Simulation summary

With r²SCAN, we obtain for Cs3H3K2NaP3 in #146 an enthalpy of mixing ΔH_mix from the P3m1 end members CsNaPH and CsKPH of -0.182 meV atom⁻¹.